Simulation summary

At the HSEsol level, the (11-20) surface of CdIn4Sb4S (space group R3m) (4.5 Å film) shows a theoretical smallest direct gap of 1.967 eV.

According to r2SCAN meta-GGA, B substituting for C in Mo2PtC (space group P-3m1) (1 in 9) has a density of states within about 0.4 eV of the Fermi level of 0.668 states/eV per atom.